Calculated properties

Compound  Symmetry  Case  Method  Remark  Result
LiF(100)  -  ligand transfer F* + SiCl3(CH3) → Cl* + SiFCl2(CH3), which hands Cl to a top Li atom (originally bonded to 5 F), 1.18 nm^2 surface supercell  transition-state theory on rev-vdW-DF2//r2SCAN+rVV10  r2SCAN+rVV10 missed its lab check on barriers; a lower path may exist; the products lie above the transition state  log10 of the rate per vacant site in s⁻¹ for barrier crossing from the gas phase, 1 Torr and 150 °C -7.4; log10 of the rate per vacant site in s⁻¹ for barrier crossing from the gas phase, 1 Torr and 250 °C -5.8; log10 of the rate per vacant site in s⁻¹ for barrier crossing from the gas phase, 1 Torr and 350 °C -4.6; log10 k (k in s⁻¹) at 150 °C, starting from the adsorbed state 1.1; log10 k (k in s⁻¹) at 250 °C, starting from the adsorbed state 3.2; log10 k (k in s⁻¹) at 350 °C, starting from the adsorbed state 4.7
Ge on Hf's site near the interface of monoclinic HfO2(001) on amorphous SiO2  -  distance from interface 2 into m-HfO2: 0.5 Å, site bonded to 7 oxygen atoms  HSE06  one site in one model; a metastable level; includes a wider rearrangement of the stack; involves a charge at which the stack's own anions bond to each other; this method missed its lab check; includes rebonding  total mass-weighted displacement, +2/+1 12.5 amu^½ Å
wurtzite AlN  P63mc  interstitial Au, charge +1, no free-carrier scattering, 1e20 defects/cm³, averaged over directions  HSE06 (partly with r2SCAN force constants) + T-matrix and Boltzmann transport  the same calculation in r2SCAN missed its lab check on dopants that give free carriers; the defect's scattering is probably a little low; rough, as an atom is too loosely held to be harmonic  lattice thermal conductivity at 300 K with defect scattering from force-constant changes only (defect mass neglected) 126 W/mK
silicon-I  -  Ir at a substitutional site, net spin moment: 1 μB for charge 0, 0 μB for charge -1  HISS  such barriers missed their lab check, and real ones can be far lower  E_b (Marcus), electron capture, q = 0 0.02 eV; Marcus barrier for valence-band hole capture by the -1 charge state 1.30 eV